Calculated properties

When the C6H6* → c-[CCHCHCHCHCH]* + H* step on the Cu(111) slab is calculated with harmonic transition-state theory on r2SCAN+rVV10//rev-vdW-DF2 (remark: the same calculation in rev-vdW-DF2 missed its lab check on barriers), the log10(k1/s⁻¹), forward step, T = 200 °C is -2.6, the log10(k1/s⁻¹), forward step, T = 300 °C is 0.0, the log10(k1/s⁻¹), forward step, T = 400 °C is 1.9, the log10 kb (s⁻¹ per site, unit coverages) at 300 °C is 5.8 and the log10 γ at 300 °C, γ = reaction probability per gas-surface collision is -8.2.
When an V(100) substrate with a pseudomorphic Fe coating is calculated with r2SCAN+rVV10 (remark: this method missed its lab check on wetting; the slab's magnetism may be an artefact), the wetting energy per atom for monolayer 1 (relative to unstrained bulk metal, negative if wetting is favorable) is -0.14 eV, the energy per unit area to cover the bare substrate with one monolayer taken from the bulk metal is -0.25 J/m^2 and the energy released per atom on forming the first monolayer from free gas-phase atoms (positive if exothermic) is 5.02 eV.
When interstitial H near the interface of Al2O3 on As-terminated In0.5Ga0.5As(001) (5.0 Å into the amorphous Al2O3 from interface 1, the upper As-terminated (001) face of In0.5Ga0.5As against Al2O3, bonded to 1 O at charge +1, bonded to 2 Al at charge -1) is calculated with HSE06 (remark: one site in one model; shallow levels aren't counted; its depth differs with its charge), the thermodynamically stable charge state for all Fermi levels in the In0.5Ga0.5As gap is -1 e.
When Mg on In's site in bixbyite In2O3 [Ia-3] (charge +1, spin 1, on the In site with 6 O at a mean 2.19 Å, about C1 symmetry, nucleus: In with 6 O at 2.12 to 2.32 Å, 4.28 Å from the atom with the most spin) is calculated with DD-PBE0 on HSE06 geometries (remark: a lower, rearranged state exists; the isotropic part lacks core polarization), the indium-115 isotropic HFC constant is -61.6 MHz and the b(¹¹⁵In) (A∥ = a + 2b) is 1.71 MHz.
We ran ωB97M-V//ωB97X-D3(BJ) on the gas-phase dissociative electron attachment e⁻ + SiHClBr2 → SiHClBr⁻ + Br (remark: not checked against measurements) and found that its 0 K thermochemical threshold energy is 1.37 eV.
We ran r²SCAN on B on Si's site next to P on Si's site in alpha-quartz SiO2 [P3221] (charge +1, C1 symmetry, atom: the defect's B, with 4 O as neighbours) and found that its ωE (stiffest axis, all other atoms clamped) is 722 cm-1, its Einstein wavenumber along the intermediate principal axis (all other atoms fixed) is 701 cm-1 and its single-atom vibrational frequency in the softest direction with all other atoms frozen is 667 cm-1.
When the reaction Si-CH3 + HF → Si-F + CH4 of one molecule with one Si-CH3 bond in organosilica glass (SiCOH) with Si:CH3 = 3:2 (model composition Si27C18O45H54) (one bond selected for low ETS, r = 1.83 Å, θ(Si–C–X) = 110°/111°/113°, nearest neighbors of attacked Si: 3 O and 1 C, of leaving C: 3 H and 1 Si) is calculated with PBE0-D3(BJ) on r2SCAN+rVV10 geometries (remark: the glass is a bond-switching model), the computed band gap Eg at Γ of the pristine host (no molecule present) is 7.88 eV, the computed Γ-point electronic gap of the cell in the initial state (molecule in place, not yet reacted) is 7.87 eV, the computed zone-centre energy gap of the cell at the reaction's saddle point is 7.88 eV and the computed zone-centre energy gap of the cell at the product geometry is 7.83 eV.
We ran r²SCAN on molecular O2 at an interstitial site in a-In-Zn-O (In:Zn atomic ratio 1:5) (averaged over sites adjacent to voids, EF at the CBM, relative to O2 gas) (remark: a learned potential made the glass; not checked against measurements, and a related check on crystals missed; without dispersion) and found that its E_form, charge state -1 is 0.34 eV and its E_form, charge state -2 is 0.23 eV.
When the gas-phase reaction AsH2(OiPr) → AsH3 + Me2CO is calculated with transition-state theory on CCSD(T)//PBE0-D3(BJ) (remark: not checked against measurements), the log10[k∞(200 °C)/s⁻¹] is -17.5, the log10[k∞(300 °C)/s⁻¹] is -12.1 and the log10[k∞(400 °C)/s⁻¹] is -8.3.
We ran B2GP-PLYP-D3(BJ)//ωB97X-D3(BJ) on the Hf⁺ + O⁻ ion-pair channel in gas-phase electron–HfO collisions (remark: not checked against measurements; includes a large, rough spin-orbit shift; an atom's spin-orbit lowering may be too small) and found that its 0 K thermochemical threshold energy is 13.60 eV.
We ran ωB97X-D3(BJ) on an intermediate of the gas-phase ligand exchange TiCl4 + Al(N(CH3)2)3 → Ti(N(CH3)2)Cl3 + Al(N(CH3)2)2Cl (2S+1 = 1, both reactant-side and product-side bonds present) and found that its aluminum–chlorine distance for the bond that the reaction forms is 2.22 angstrom and its Mayer bond order (MBO) of the Al–Cl bond created during the reaction is 0.72.
We ran PBEsol on HSE06 geometries on Mn_Hf in baddeleyite-type HfO2 (q = -2, S = 5/2, approximately C1 symmetry) and found that its total hafnium spin population is 0.07 electrons, its total manganese spin population is 4.52 electrons and its total oxygen spin population is 0.41 electrons.
When O_Se in a penta-PdSe2 single layer without substrate is calculated with HSE06 (remark: such sites, shapes and spins missed their lab check), the total magnetic moment (spin only) in charge state 0 is 0.0 Bohr magnetons, the separation between the O atom and its closest neighbour, Se, for q = 0 is 1.82 angstrom, the Bader charge of the O atom in charge state 0 is -1.01 e, the total magnetic moment (spin only) in charge state -1 is 1 Bohr magnetons, the separation between the O atom and its closest neighbour, Se, for q = -1 is 1.80 angstrom and the Bader charge of the O atom in charge state -1 is -1.01 e.
We ran RPBE//rev-vdW-DF2 on the reaction Ti(CH3CH(CH3)O)4(NH)* + H* → Ti(CH3CH(CH3)O)3(NH)* + CH3CH(CH3)OH* on N/Ti-terminated TiN(100) (remark: the saddle is only one stage's, and another may be higher; DFT didn't follow the whole path) and found that its Ea relative to separately adsorbed reactants is 0.39 eV.
When a free-standing (101) film of 6 cation layers cut from rutile (P42/mnm) SnO2 (with 3 HF taken up on each face per 27 Å² cell) is calculated with LDA on r2SCAN+rVV10 geometries (remark: not checked against measurements; some molecules are loosely bound and turn easily; sensitive to the arrangement of H), the vacuum-level difference ΔE_vac between the two sides (absolute value) is 0.00 eV.
We ran r²SCAN on a substitutional chlorine impurity (Cl_O) in an amorphous oxide of In and Zn in the atomic ratio 1:1 (for EF at the conduction band minimum and ½Cl2 and ½O2 reservoirs, at the oxygen site formerly bound to indium at 2.08, 2.12 and 2.15 Å) (remark: a learned potential made the glass; not checked against measurements; one site in one model; may include the glass's own relaxation; in a larger cell the conduction band may take its electrons) and found that its E_form, charge state -1 is 2.50 eV.
We ran PW6B95-D3(BJ)//ωB97X-D3(BJ) on the ligand redistribution SiCl(CH3)3(g) + Si2H6(g) → SiHCl(CH3)2(g) + CH3SiH2SiH3(g) (remark: not checked against measurements) and found that its molar reaction enthalpy ΔrH at T = 298 K is 12.0 kJ/mol.
We ran r2SCAN-D4//PBE0-D3(BJ) on the gas-phase reaction BMe2(NMe2) → BMe(NMe2) + Me (remark: not checked against measurements) and found that its enthalpy of bond dissociation at 298 K is 390.5 kJ/mol.
When an O atom (bonded to 1 In, 2 Ga and 1 Zn at 1.83 to 2.45 Å) in amorphous InGaZnO4 (a-InGaZnO4) (defect-free, melt-quenched sample 7) is calculated with HSE06 on r2SCAN geometries (remark: such values missed their lab check; a learned potential made the glass; the sign means little, as η is near 1), the NQCC C_Q for ¹⁷O is 4.45 MHz.
We ran RPBE//rev-vdW-DF2 on CH2CCC/Ru(10-15) (remark: the same calculation in rev-vdW-DF2 missed its lab check) and found that its formation energy referenced to gas-phase CH4 and H2 is 5.25 eV.
When a free-standing 1.27 nm thick (10-10) film of TaN [P-6m2] (10 atomic layers, unlike faces with the top one Ta-terminated, 300 K, current along [1-210]) is calculated with RPBE on rescaled r2SCAN geometries (remark: not checked against measurements; a slightly lower magnetic state may exist), the ballistic-limit G/W (chemical potential shift Δμ = -0.2 eV) is 8.99 G₀/nm, the ballistic-limit G/W (chemical potential shift Δμ = -0.1 eV) is 8.67 G₀/nm, the ballistic-limit G/W (chemical potential shift Δμ = +0.1 eV) is 8.13 G₀/nm and the ballistic-limit G/W (chemical potential shift Δμ = +0.2 eV) is 7.20 G₀/nm.
When an O atom (bonded to 1 Ga and 3 Zn; 2.85 Å from the defect) at interstitial H (charge -1; as a hydroxyl; nearest metals Zn at 2.2 Å, Ga at 2.3 Å, Zn at 2.5 Å, Zn at 2.6 Å and Zn at 2.7 Å) in a-GaZnO (Ga:Zn = 1:5) is calculated with r²SCAN (remark: not checked against measurements; a learned potential made the glass; metals trap two of the electrons, and in HSE06 such forms are almost never as stable as charge +1; includes a lasting rearrangement of the glass; without the cell's charged background, about 0.2 eV higher per unit of positive charge; with the core hole its sign may differ), the O 1s binding energy shift in the initial-state approximation, relative to the O mean in the pristine film is -0.57 eV and the initial-state O 1s core-level binding energy shift relative to the same atom in the defect-free structure is -0.36 eV.
When the Re monovacancy at an I₂-type intrinsic stacking fault on the (0001) plane of Re [No. 194] is calculated with r²SCAN (remark: not checked against measurements; the reference site may not be converged), the ΔE_seg (site adjacent to the fault plane, nearest position, negative = segregation favored) is -0.047 eV and the minimum segregation energy among sites near the fault, negative if attractive is -0.052 eV.
When the gas-phase dissociation MoMeF → MoF + CH3 is calculated with r2SCAN-D4//ωB97X-D3(BJ) (remark: not checked against measurements), the BDE(0 K) is 2.31 eV.